{"compound": "In2PAs", "space_group": "P3m1", "system": "+1% biaxial strain in the (0001) plane", "method": "PET-OMat-S+D3(BJ) (machine-learned potential)", "mean atomic volume [Å^3/atom]": 27.4}
{"compound": "trigonal Al3ScO6", "space_group": "#164", "method": "MACE-MPA-0 (machine-learned potential)", "lowest optical phonon frequency at Γ (imaginary shown as negative) [cm⁻¹]": 138.7}
{"compound": "orthorhombic NbTiHf2N4", "space_group": "#47", "system": "+2% biaxial (100) strain at constant perpendicular cell length", "method": "RPBE", "density of states N(E) averaged over approximately EF ± 0.2 eV [states/eV per atom]": 0.408}
{"compound": "hexagonal RuPdSi", "space_group": "#189", "method": "PBEsol", "mean atomic volume [Å^3/atom]": 13.7}
{"compound": "orthorhombic SnGeN2", "space_group": "#46", "system": "+1% isotropic strain within the (001) plane", "method": "RPBE+D3", "remark": "doubtful: the differences between the cells may be largely numerical noise or rounding", "average electron effective mass [mₑ]": 0.28}
{"compound": "trigonal NiCo2Si6", "space_group": "#164", "method": "PBEsol", "mean atomic volume [Å^3/atom]": 12.6}
{"compound": "tetragonal Al3GaN4", "space_group": "#115", "system": "under 20 GPa pressure", "method": "PBEsol", "unit-cell parameter a [Å]": 3.034, "lattice constant c [Å]": 8.539, "density [g/cm3]": 4.365, "mean distance to the closest neighbouring atom [Å]": 1.848, "shortest N–neighbor distance in the first coordination shell [Å]": 1.840, "distance from nitrogen to the furthest atom in its first coordination sphere [Å]": 1.890}
{"compound": "B20 RuGe", "space_group": "P213", "system": "-1% uniaxial strain along [110]", "method": "PET-MAD-S 1.6 (machine-learned potential)", "mean atomic volume [Å^3/atom]": 14.4}